1. clean copper (111) surface, bis(cyclopentadienyl)ruthenium adsorbed on a full inhibitor layer of acetylacetone (enol) (bound by Hacac → C5H7O2* + ½ H2; 2.7 per nm²), supercell area 1.48 nm², p_gas = 10 Pa: transition-state theory on optB88-vdW//r2SCAN+rVV10 (remark: not checked against measurements; the inhibitors move aside, over an unknown barrier; with estimated vibrations) base-10 logarithm of the equilibrium fractional coverage of the intact adsorbate at 250 °C, without reactions -6.8
2. OsAl [Pm-3m], interstitial Al: DFT (PBEsol) (remark: not checked against measurements) effective E_f of the defect in stoichiometric material at 300 °C 5.88 eV